Simulation summary

A Ga atom (bonded to 4 O; 2.31 Å from the defect) at interstitial H (charge -1; as a hydroxyl; nearest metals Ga at 2.3 Å, Zn at 2.6 Å, In at 2.8 Å, In at 2.8 Å and Zn at 2.9 Å) in amorphous InGaZnO4 of low density (5.53 g/cm³) was studied in LAK on r2SCAN geometries (remark: such values missed their lab check; a learned potential made the glass; it may ionize in a larger cell; metals trap two of the electrons, and in HSE06 such forms are almost never as stable as charge +1; includes a lasting rearrangement of the glass), where its ⁷¹Ga quadrupole coupling constant (C_Q) equals -19.9 MHz.